1. La₂NP (#166): PBE softest optical mode frequency at q = 0 (negative if unstable) -112.7 cm⁻¹
2. SrZnHf₂O₆ (#123): MACE-MPA-0 (machine-learned potential) softest optical mode frequency at q = 0 (negative if unstable) -157.1 cm⁻¹
3. BaCaTi2O6 (Amm2), +2% biaxial strain in the (001) plane, other dimensions held: PBE softest optical mode frequency at q = 0 (negative if unstable) -131.7 cm⁻¹, ε_∞ (isotropic average) 5.582, long-wavelength index of refraction (isotropic average) 2.363
4. WS₂ (tungsten disulfide) (#194), using the WSe₂ cell parameters: r²SCAN+rVV10 softest optical mode frequency at q = 0 (negative if unstable) 13.57 cm⁻¹